First-principles data

Within LDA, Zr3O in R32, #155 is found to have an electronic DOS in a window of about ±0.4 eV centered on the Fermi energy of 0.633 states/eV per atom. WNbO4 in P21/c, #14 was studied in LAK, where its electronic DOS in a window of about ±0.4 eV centered on the Fermi energy equals 0.416 states/eV per atom. Within r2SCAN, γ′-Fe4C in Pm-3m, #221 (ISPIN = 1) is found to have an electronic DOS in a window of about ±0.4 eV centered on the Fermi energy of 2.027 states/eV per atom. L10 MnNi in P4/mmm (at 3 GPa) was studied in r2SCAN (remark: doubtful: the run may have ended in a false, metastable or unconverged electronic or spin state), where its electronic DOS in a window of about ±0.4 eV centered on the Fermi energy equals 0.571 states/eV per atom and its maximum local spin moment equals 3.679 Bohr magnetons. TaNbMo2Al12 in Pmmm, #47 (ε_biax = +1.5% in the (001) plane) was studied in PBEsol, where its electronic DOS in a window of about ±0.4 eV centered on the Fermi energy equals 0.413 states/eV per atom, its strain energy equals 6.495 meV per atom and its mean in-plane normal stress in the tension-positive convention equals 4.450 GPa. Within PBEsol, WVO4 in Cmmm, #65 is found to have an electronic DOS in a window of about ±0.4 eV centered on the Fermi energy of 0.538 states/eV per atom and a maximum local spin moment of 1.133 Bohr magnetons. Ba2LaAl3O9 in P-3m1, #164 (cell parameters taken from Ba2LaFe3O9) was studied in LDA (remark: doubtful), where its electronic DOS in a window of about ±0.4 eV centered on the Fermi energy equals 0.543 states/eV per atom. Within PBE, ZrWGe4 in P2, #3 (ε_biax = +1% in the (001) plane) is found to have an electronic DOS in a window of about ±0.4 eV centered on the Fermi energy of 0.365 states/eV per atom, a strain energy of 3.220 meV per atom and a mean in-plane normal stress in the tension-positive convention of 3.141 GPa. Li2InFeSe4 in F222, #22 was studied in PBE, where its electronic DOS in a window of about ±0.4 eV centered on the Fermi energy equals 0.458 states/eV per atom and its maximum local spin moment equals 3.311 Bohr magnetons. Within PBEsol, Fe2Mo in P63/mmc, #194 (+1% axial strain in the [11-20] direction) (remark: doubtful) is found to have an electronic DOS in a window of about ±0.4 eV centered on the Fermi energy of 1.233 states/eV per atom, a degree of spin polarisation around E_F of 8.99 % and a maximum local spin moment of 1.188 Bohr magnetons. GdSn3 in P4/mmm, #123 was studied in PBEsol, where its electronic DOS in a window of about ±0.4 eV centered on the Fermi energy equals 0.725 states/eV per atom and its maximum local spin moment equals 6.728 Bohr magnetons. tin (Sn) in Imma, #74 was studied in PBEsol, where its electronic DOS in a window of about ±0.4 eV centered on the Fermi energy equals 0.481 states/eV per atom. Within rev-vdW-DF2, Mo3TiS8 in P-6m2, #187 is found to have an electronic DOS in a window of about ±0.4 eV centered on the Fermi energy of 0.151 states/eV per atom. Within PBEsol, WMoN2 in P-6m2, #187 (P-6m2-type order, 12% pairs of dissimilar atoms) is found to have an electronic DOS in a window of about ±0.4 eV centered on the Fermi energy of 0.461 states/eV per atom. Within r2SCAN, LiNb2O5 in Pnma, #62 (cell parameters taken from LiV2O5) (remark: doubtful: a missing or small moment may come from starting with too little spin, or none) is found to have an electronic DOS in a window of about ±0.4 eV centered on the Fermi energy of 0.288 states/eV per atom. Within r2SCAN, MgTi11Si8 in P4/m (+1.6% biaxial strain in the (001) plane) is found to have an electronic DOS in a window of about ±0.4 eV centered on the Fermi energy of 0.683 states/eV per atom. Within r2SCAN, LiV2O4 in Fd-3m, #227 (+1.5% biaxial strain in (001), no Poisson relaxation) is found to have an electronic DOS in a window of about ±0.4 eV centered on the Fermi energy of 0.359 states/eV per atom, a degree of spin polarisation around E_F of 95.82 %, a maximum local spin moment of 1.436 Bohr magnetons, a strain energy of 3.765 meV per atom and a mean in-plane normal stress in the tension-positive convention of 4.654 GPa. TaNbN2 in Cm, #8 was studied in r2SCAN, where its electronic DOS in a window of about ±0.4 eV centered on the Fermi energy equals 0.372 states/eV per atom. Within r2SCAN, Ti2Hf3Nb2C7 in Imm2, #44 (ε_biax = +1.5% in the (001) plane) is found to have an electronic DOS in a window of about ±0.4 eV centered on the Fermi energy of 0.231 states/eV per atom, a strain energy of 9.242 meV per atom and a mean in-plane normal stress in the tension-positive convention of 8.632 GPa. Within MS2, Ga4B2N3As3 in Cm, #8 is found to have an electronic DOS in a window of about ±0.4 eV centered on the Fermi energy of 0.202 states/eV per atom. Within LDA, HfW2TiSi4 in Pm is found to have an electronic DOS in a window of about ±0.4 eV centered on the Fermi energy of 0.575 states/eV per atom. TaV4WC6 in P-6, #174 (+1.6% biaxial strain in (0001), no Poisson relaxation) was studied in r2SCAN+rVV10, where its electronic DOS in a window of about ±0.4 eV centered on the Fermi energy equals 0.851 states/eV per atom. Within PBEsol, Co4GeSi3 in P21 (+1.2% uniaxial strain along [010]) is found to have an electronic DOS in a window of about ±0.4 eV centered on the Fermi energy of 0.585 states/eV per atom, a strain energy of 1.041 meV per atom and a uniaxial tensile stress (negative in compression) of 2.497 GPa. Within PBEsol, HfZr2NbO8 in Pmm2, #25 (ε_biax = +1% in the (001) plane) (remark: doubtful) is found to have an electronic DOS in a window of about ±0.4 eV centered on the Fermi energy of 0.252 states/eV per atom.